First-principles data

N on O's site next to Zr on La's site in hexagonal La2O3 (space group P-3m1) (charge +1, spin 1/2, on the O site with 6 La at a mean 2.73 Å, about C1 symmetry, nucleus: La with 6 O at 2.35 to 2.72 Å and 1 N at 2.76 Å, 2.76 Å from the atom with the most spin) was studied in DD-PBE0 on HSE06 geometries (remark: this charge is never the stable one; the isotropic part lacks core polarization), where its isotropic HFCC for lanthanum-139 equals -11.5 MHz and its lanthanum-139 axial hyperfine parameter b (with A∥ = a + 2b) equals 1.75 MHz.